{"compound": "FeRh2Ga3", "space_group": "P4/mmm", "method": "PBEsol", "B0 [GPa]": 211}
{"compound": "Ge3Si4C5", "space_group": "P3m1", "method": "OFR2", "remark": "doubtful: it includes the strain energy of another functional's geometry", "formation energy [eV/atom]": 0.61}
{"compound": "TaSiC2", "space_group": "Pmm2", "method": "LDA", "electronic density of states near the Fermi level (within about 0.2 eV) [states/eV per atom]": 0.350}
{"compound": "BeHg2Se2Te", "space_group": "P3m1", "method": "r2SCAN", "B0 [GPa]": 52}
{"compound": "ThTlAuSe3", "space_group": "Cmcm", "method": "PBEsol", "formation energy [eV/atom]": -0.99}
{"compound": "Fe2CoPt2Ni3", "space_group": "Pmmm", "method": "LDA", "calculated Eg [eV]": 0.00}
{"compound": "ordered Sn0.25Ge0.75Te", "space_group": "Pmmm", "system": "at 0.5 GPa", "method": "B3LYP", "calculated minimum direct band gap [eV]": 0.468}
{"compound": "pyrochlore lead pyrotantalate", "method": "PBEsol", "G_VRH [GPa]": 88.10, "VRH-averaged elastic modulus E [GPa]": 224.8, "c11 [GPa]": 263.1, "c12 [GPa]": 118.9, "c44 [GPa]": 100.7}
{"compound": "V4Pd4AgAu3", "space_group": "C2", "system": "-0.5% (001) biaxial strain", "method": "r2SCAN", "remark": "doubtful", "V/N [Å³ per atom]": 15.3}
{"compound": "Mn2V3GaS8", "space_group": "R-3m", "method": "HSE06", "remark": "not the ground state", "V/N [Å³ per atom]": 19.2}
{"compound": "Mg2RuH6", "space_group": "Fm-3m", "system": "under uniaxial strain of +2% in the [111] direction", "method": "r2SCAN", "electron effective mass [mₑ]": 0.71}
{"compound": "AuGaS2", "space_group": "P42/m", "system": "lattice fixed to that of AuAlS2", "method": "HSE06", "remark": "doubtful: two programs disagree under PBEsol", "mean distance to the closest neighbouring atom [Å]": 2.301, "mean distance between the gallium site and the 4 closest atoms [Å]": 2.302}
{"compound": "Rb2NbO3F", "space_group": "I4mm", "method": "SevenNet-0 (machine-learned potential)", "V/N [Å³ per atom]": 17.3}
{"compound": "C6H9N3S2", "space_group": "P21", "system": "+1.2% biaxial strain in the (001) plane", "method": "r2SCAN+D3(BJ)-ATM", "electron effective mass [mₑ]": 2.60}
{"compound": "KMoOsO6", "space_group": "P312", "system": "lattice fixed to that of KCrOsO6", "method": "r2SCAN", "calculated Eg [eV]": 0.49}
{"compound": "ScInS2", "space_group": "P63/mmc", "method": "WC", "electron effective mass [mₑ]": 0.41}
{"compound": "cinnabar mercury telluride", "system": "under uniaxial strain of -2.4% in the [0001] direction", "method": "HSE03", "calculated minimum direct band gap [eV]": 1.196, "median ħω of optical transitions [eV]": 3.218, "observed": "unstrained HgTe (zincblende, F-43m): band gap = 0.0 eV (298 K, zero-gap, direct)"}
{"compound": "GdCoPbSi2", "space_group": "Aem2", "method": "PET-OMat-S (machine-learned potential)", "formation energy [eV/atom]": -0.34}
{"compound": "In2Au4SbBi", "space_group": "Fmmm", "method": "AM05", "remark": "doubtful: it relaxed to a cell whose proportions differ from the given one's by over 8%", "calculated Eg [eV]": 0.00}
{"compound": "ordered In1.75Ga0.25AsBi", "space_group": "Pm", "system": "under uniaxial strain of +0.5% in the [010] direction", "method": "PET-OMAD-S (machine-learned potential)", "V/N [Å³ per atom]": 32.1}
{"compound": "Rb2KRuF6", "space_group": "Fm-3m", "method": "TPSS", "net magnetization [Bohr magnetons per atom]": 0.10}
{"compound": "ordered Sn0.5Si2.5N4", "space_group": "Pm", "system": "sheared by +2.25% between the [010] and [001] axes", "method": "PBEsol", "electron effective mass [mₑ]": 0.51}
{"compound": "double perovskite Ca2LaNbO6", "system": "under uniaxial strain of +1% in the [001] direction", "method": "PET-MAD-S 1.6 (machine-learned potential)", "ΔE vs. the undeformed cell [meV/atom]": 0.507, "uniaxial stress (tension positive) [GPa]": 1.150}
{"compound": "Pt2In", "space_group": "P63/mmc", "system": "lattice fixed to that of Ni2In", "method": "AM05", "electronic density of states near the Fermi level (within about 0.2 eV) [states/eV per atom]": 0.277}